When PbSb2O6-type SrSb2O6 ((0001) biaxial strain, ε = -1.2%) is calculated with GGA-PBE, the static permittivity is 9. When ordered Zn0.5Hg0.5S in R3m, No. 160 is calculated with r²SCAN, the energy of formation is -0.5 eV/atom. When NbNaN2 in R-3m, No. 166 (-1% uniaxial deformation along [1-100]) is calculated with GGA-PBE, the energy relative to the unstrained cell is 1.490 meV/atom and the uniaxial stress, positive in tension is -3.762 GPa. When HfGe2N4 in Pm, No. 6 is calculated with rev-vdW-DF2, the calculated band gap is 1.3 eV. We ran r²SCAN on WZrC in P3m1, No. 156 ((11-20) biaxial strain, ε = -2.25%) and found that its density of states within about 0.2 eV of the Fermi level is 0.361 states/eV per atom, its mean Fermi velocity is 2.446 10⁵ m/s, its energy relative to the unstrained cell is 22.05 meV/atom and its mean in-plane stress, positive in tension is -10.97 GPa. We ran GGA-PBEsol on AlGaSe3 in Pmn2_1, No. 31 (remark: without LO-TO splitting) and found that its top optical phonon is 425 cm-1. When Ga2Pt3La in P6/mmm, No. 191 (+3% (0001) biaxial strain, out-of-plane dimension fixed) is calculated with GGA-PBEsol, the calculated band gap is 0.0 eV. We ran GGA-PBE on MnHgSSe in P3m1, No. 156 (remark: not the ground state) and found that its largest spin moment on one atom is 4.198 μB. When cubic TiBaO3 ((001) biaxial strain, ε = +2.4%) is calculated with r²SCAN, the energy relative to the unstrained cell is 14.13 meV/atom and the mean in-plane stress, positive in tension is 7.381 GPa. When In2GaTe2S2 in Pm (+3% uniaxial strain along [100], other dimensions held) is calculated with r²SCAN, the density of states within about 0.4 eV of the Fermi level is 0.236 states/eV per atom. We ran r²SCAN on ordered Sn0.375Si0.625 in P-43m, No. 215 and found that its energy of formation is 0.1 eV/atom. When AlFe2Y2Sb in Amm2, No. 38 is calculated with SevenNet-l3i5 (machine-learned potential), the bulk modulus is 89 GPa. When Mn2OSe in R-3m, No. 166 is calculated with GGA-PBEsol, the net moment is 2.0 μB/atom. When AgIr in P-6m2, No. 187 is calculated with PET-OMat-S (machine-learned potential), the energy of formation is 0.4 eV/atom. When BeH2 in P3_121, No. 152 is calculated with GGA-PBE (remark: without LO-TO splitting), the top optical phonon is 2053 cm-1. We ran PET-OMat-S (machine-learned potential) on TaBiBa2S6 in R-3, No. 148 and found that its energy of formation is -1.2 eV/atom.